DFT results

With HSE06, we obtain for Zn2AsBr (#122) a calculated smallest direct gap of 2.263 eV.
With r²SCAN, we obtain for Ba2CdSbO6 (#225) a volume of 15 Å³ per atom.
With r²SCAN, we obtain for ScGe2SbSe4S (#8) a hole mass (harmonic mean over directions) of 0.178 m_e and a highest zone-centre vibration of the computed cell of 272.6 cm⁻¹.
Calculations on Al3BNP3 (#8) with r²SCAN yield a volume of 16 Å³ per atom.